First-principles data

Task: estimate the RPBE on rescaled rev-vdW-DF2 geometries result for penetration of atomic phosphorus into the silicon-terminated (112) surface of tetragonal-phase WSi2 (phosphorus at 1.2 atoms per nm², moving from its lowest energy minimum at depths up to 2.15 Å to its lowest at depths of 2.15 to 4.3 Å) (remark: not checked against measurements; a host atom moved far off its site; metastable, as a structure with a displaced host atom lies over 1 eV lower; the saddle leads to a state with a displaced host atom; not the effective barrier, as the route passes a lower minimum that would trap the atom).
Answer: energy of the saddle point relative to the starting site, without zero-point energy 1.93 eV

Q: What does r2SCAN+rVV10 give for a single Sb adatom on 4H-SiC(0001), with one H on each top Si atom (remark: this method missed its lab check on barriers; it may desorb before it hops; it has partly or wholly broken a bond of the surface)?
A: The hopping barrier along the easiest diffusion direction is 1.684 eV.

Task: estimate the harmonic transition-state theory on rev-vdW-DF2 result for the reaction MoO2(acac)2* → MoO(acac)2* + O* on Mo(321) precovered with 7.8 O per nm² (1.67 nm² cell, acac: acetylacetonate) (remark: this method missed its lab check on clean surfaces' barriers; the barrier may be far too high, as the top wasn't joined to the reactant; no saddle, as the path falls straight to the products; may be too fast, as any rise to the separated fragments isn't counted).
Answer: log10 k_fwd (s⁻¹) at 200 °C 7.1, log10 k_fwd (s⁻¹) at 300 °C 7.7, log10 k_fwd (s⁻¹) at 400 °C 8.1 and log10(s_r) at 300 °C, with s_r the reactive sticking coefficient without blocking by the layer 0.0

Q: What does HSE06 on r2SCAN geometries give for Mn on In's site at the In core of the perfect 60° dislocation in InP (F-43m) (Burgers vector 1/2⟨110⟩, line along ⟨110⟩, glide plane (111), core structure: glide set, with a 5/7 ring and a single period, one defect per 16.7 Å of line) (remark: the same calculation in r2SCAN missed its lab check in Si; includes the potential of a charged line, which depends on the cell)?
A: The defect–dislocation binding energy at E_F = E_V + 0.24 eV, positive for attraction is 0.38 eV and the defect–dislocation binding energy at E_F = E_V + 1.2 eV, positive for attraction is 0.34 eV.

Task: estimate the ωB97M-V/C-PCM//B3LYP-D4 result for wet-chemical cleavage of Si(OSiH3)(SiH3)2-H at the Si-H bond by OH⁻ together with N(CH3)4⁺ in aqueous medium, as a model of native oxide on Si (extra explicit H2O: 3, etchant: 1 mol/L, preassociated, mechanism: associative) (remark: this method missed its lab check; in ωB97M-V/SMD it lies below a neighboring minimum, so is no barrier from that side).
Answer: relative Gibbs energy of the third transition state (hydrogen transfer, 25 °C, separated reactants = 0) 9.0 kJ mol⁻¹

Q: What does PBEsol on HSE06 geometries give for Au(Ga) in beta-Ga2O3 (#12) (charge +1, spin 1/2, on the Ga site with 6 O at a mean 2.00 Å, about C1 symmetry, nucleus: O with 3 Ga at 1.92 to 2.15 Å and 1 Au at 2.03 Å, 2.03 Å from the atom with the most spin)?
A: The ¹⁷O isotropic hyperfine coupling constant is -12.8 MHz, the A_dip(¹⁷O) (A∥ = A_iso + 2A_dip) is -5.31 MHz, the ¹⁷O quadrupolar coupling constant C_Q is -5.46 MHz and the spin-up minus spin-down electron count in the atom's Voronoi cell is 0.029 electrons.

Q: What does RPBE//rev-vdW-DF2 give for O3 adsorbed on Ru(0001) precovered with 1.3 chd per nm² (1.59 nm² cell, chd: 1,3-cyclohexadiene) (remark: the same calculation in rev-vdW-DF2 missed its lab check on clean surfaces; includes a transfer of charge that depends on the cell, and is probably overstated; an adsorbed state may be short-lived; only a state on top of the layer, and a chemisorbed one may have been missed; it may split as it lands; the search may have missed a lower arrangement of the layer)?
A: The adsorption energy, with more negative values meaning stronger binding is -0.48 eV.

Q: What does harmonic transition-state theory on r2SCAN+rVV10//rev-vdW-DF2 give for the dissociation of adsorbed HCOOH into adsorbed CHOH and O on Rh(111) at an EtCp precoverage of 1.9 nm⁻² (supercell area of 1.57 nm²) (remark: the same calculation in rev-vdW-DF2 missed its lab check on clean surfaces' barriers; any barrier to entering the layer is left out; the slab's lower magnetic state isn't used)?
A: The log10(s_r) at 300 °C, with s_r the reactive sticking coefficient without blocking by the layer is -5.3.

Task: estimate the r2SCAN meta-GGA result for an O atom (bonded to 3 In and 1 Zn; 3.53 Å from the defect) at interstitial H (charge -1; as H on metal; nearest metals Zn at 1.6 Å, In at 2.2 Å, Zn at 2.4 Å, In at 3.1 Å and Zn at 3.1 Å) in amorphous In-Zn oxide (In:Zn = 1:2) (remark: not checked against measurements; a learned potential made the glass; usually not the lowest form at this charge; without the cell's charged background, about 0.2 eV higher per unit of positive charge; with the core hole its sign may differ).
Answer: initial-state O 1s core-level binding energy shift relative to the O average in the defect-free film 0.42 eV and initial-state contribution to the O 1s binding energy shift, referenced to the same atom with no defect present -0.05 eV

Task: estimate the r2SCAN+rVV10 result for single Sc atom on freestanding 1T-ZrS2 monolayer with two S vacancies at nearest sites on opposite faces (remark: this method missed its lab check; includes a lasting relaxation of the sheet; the empty opening is metastable; a lower state that displaces an atom of the sheet isn't counted).
Answer: adsorption energy at the most stable site, relative to the isolated atom (positive = bound) 4.71 eV, lowest-energy-site energy with respect to bulk scandium -0.52 eV and ΔE_min (ref. adatom on pristine sheet) 0.11 eV

Q: What does r2SCAN + Landauer transport give for Ta at the Σ17 (410)[001] symmetric tilt grain boundary in fcc Cu (occupying Cu lattice sites, 1.26 solutes per nm²) (remark: this method missed its lab check on pure metals' clean boundaries; may not be converged)?
A: The excess specific resistance relative to the clean boundary is 0.224 fΩ m², the specific resistance (resistance × area) is 0.353 fΩ m², the electron reflection coefficient R (mean) is 28.6 % and the ballistic Landauer conductance per unit area is 0.8108 ×10¹⁵ S/m².

Q: What does r2SCAN meta-GGA give for a single Rh interstitial in a-C:H with 36% H content (charge state 0, averaged over the lowest-energy site in each cell) (remark: not checked against measurements; the glass is a bond-switching model; the glass settled further in some cells)?
A: The solution energy with respect to elemental bulk Rh is 1.49 eV and the solution energy relative to a free rhodium atom is -3.92 eV.

Task: estimate the r2SCAN on HSE06 geometries result for the C(N)–V(N) complex in cubic BN (charge +1, spin 1/2, about Cs symmetry, nucleus: B with 3 N at 1.48 to 1.49 Å, 2.92 Å from the atom with the most spin, mean of 2 alike).
Answer: ¹¹B quadrupolar coupling constant C_Q 3.49 MHz and spin-up minus spin-down electron count in the atom's Voronoi cell 0.182 electrons

Task: estimate the rev-vdW-DF2//r2SCAN+rVV10 result for the removal of one surface atom as H2O(g) on F-containing amorphous Al2O3 (restructured, HF uptake of 7.2 molecules nm⁻²) (1.11 nm² supercell) (remark: not checked against measurements; a rebuilt layer, which a real surface needn't reach; an upper bound; one patch of a glass that a learned potential made).
Answer: energy cost of removal at the easiest site found, with any ligands abstracted from the surface 1.26 eV

Q: What does ωB97M-V//r2SCAN+rVV10 give for acetylacetone (enol) adsorbed on Ge(111), with one H on each top Ge atom (coverage 0.80 per nm², intact) (remark: not checked against measurements)?
A: The E_ad (negative values indicate attraction to the surface) is -0.43 eV.

Task: estimate the r2SCAN+rVV10 result for initially bare diamond(100), with symmetric dimers (2×1), after adsorbing 7.9 HCl per nm² (1.01 nm² supercell) (remark: r2SCAN+rVV10's magnetism here may be an artefact; this method missed its lab check on level shifts).
Answer: change in vacuum level on surface modification, aligned to the potential in the slab interior -0.40 eV